First-principles data

gas-phase dissociative ionization e⁻ + SiMe3(OEt) → SiMe2(OEt)⁺ + CH3 + 2 e⁻
functional: B2GP-PLYP-D3(BJ)//ωB97X-D3(BJ)
remark: not checked against measurements
thermochemical reaction threshold ΔE(0 K): 9.72 eV